Computed values

a-SiO₂ with an OH site density of 4.1 sites/nm², reaction O-H* + Ru(tmm)(CO)3 → O-Ru(CO)3(tmm·H)* (Ru(tmm)(CO)3 = tricarbonyl(trimethylenemethane)ruthenium) at a full inhibitor layer of butanoic acid (bound by nPrCOOH + OH* → C4H7O2* + H2O; 3.4 per nm²), less one molecule per cell,, surface cell area 1.45 nm², p = 10 Pa by transition-state theory on HSE06-D3(BJ)//r2SCAN+rVV10 (remark: not checked against measurements; an unconfirmed saddle; one patch of a glass that a learned potential made; the slab has a lower form; with estimated vibrations) => Arrhenius activation energy of the reaction from the adsorbed state (250 °C) 0.96 eV, log10 of the rate constant of the reaction from the adsorbed state in s⁻¹ (250 °C) 2.9, log10 of the reverse rate constant in s⁻¹ (250 °C) 3.4, log10 of the forward rate per site in s⁻¹, ignoring the reverse reaction (250 °C) -5.6